{"formula": "α-Ga₂O₃", "case": "iron at an interstitial site (Feᵢ), defect charge +2, spin moment 4 μB, concentration 1·10²⁰ cm⁻³, neglecting scattering by free electrons and holes", "xc": "r2SCAN + T-matrix and Boltzmann transport", "remark": "this method missed its lab check on dopants that give free carriers; the defect's scattering is probably a little low; leaves out scattering by the defect's spin or reorientation", "⟨τph-def⁻¹⟩ at 1.5 THz (IFC perturbation only) [ns⁻¹]": 6.6, "⟨τph-def⁻¹⟩ at 2 THz (IFC perturbation only) [ns⁻¹]": 25, "⟨τph-def⁻¹⟩ at 3 THz (IFC perturbation only) [ns⁻¹]": 170, "⟨τph-def⁻¹⟩ at 4 THz (IFC perturbation only) [ns⁻¹]": 160, "⟨τph-def⁻¹⟩ at 6 THz (IFC perturbation only) [ns⁻¹]": 130, "⟨τph-def⁻¹⟩ at 8 THz (IFC perturbation only) [ns⁻¹]": 230}
{"formula": "bare α-Al2O3(0001)", "case": "etch step *Al + *OH + HF(g) → *Al-F + H2O(g) (HF turning OH into H2O; once the site has reacted with 1 HF), 1.37 nm² cell", "xc": "r2SCAN+rVV10", "remark": "not checked against measurements; a barrierless path may exist; a higher saddle may lie on the way; a lower path may exist; a surface atom is also pulled from its site; the saddle covers only a later part of the step", "intrinsic activation energy (relative to the adsorbed reactant) [eV]": 1.89, "energy of the TS referenced to the separated reactants [eV]": 1.16}
{"formula": "an O vacancy in a stack of monoclinic HfO2(001) between TaC(001) electrodes", "case": "2.1 Å from the electrode's outer plane at interface 2, at a site bonded to 2 Hf + 1 Ta, 7.5×10¹³ per cm²", "xc": "r2SCAN", "remark": "one site in one model; includes another atom's leaving its site; not checked against measurements", "defect formation energy, EF set by the metal electrode, μ from the total energy of the O₂ molecule [eV]": 4.84, "energy change on transferring O from this site to an interstitial site within the gate metal (negative if favorable) [eV]": 6.06, "ΔE(O at this site + existing V_C in electrode → O on the C site), negative if downhill [eV]": 2.02, "segregation energy of this site's O to the nearer interface (negative = segregation favored) [eV]": -0.04}
{"formula": "the product complex of the gas-phase reaction Si(CH3)2(N(CH3)2)2 + Si(NH2)4 → Si(CH3)2(NH2)(N(CH3)2) + Si(NH2)3(N(CH3)2)", "case": "singlet; second reactant: a molecular model of an amino group; surface modeled: silicon nitride", "xc": "ωB97X-D3(BJ)", "Si–N bond length (longer bond formed by the reaction) [Å]": 1.73, "Mayer bond order of the longer Si-N bond formed in the reaction": 1.02}